Computed values

r²SCAN predicts that ordered Hf0.5Zr0.5O2 (Pmmn) (superlattice with 2/2 periodicity) has a relative permittivity εr (electronic contribution, averaged over directions) of 4.901 and a mean long-wavelength refractive index of 2.214.

LDA predicts that alpha-PbO2-type SnO2 (sheared by +5.4% between the [010] and [100] axes) has a relative permittivity εr (electronic contribution, averaged over directions) of 4.546 and a mean long-wavelength refractive index of 2.132. When unstrained SnO2 (rutile, P42/mnm) is measured, the electronic permittivity is 4 and the refractive index is 2.006.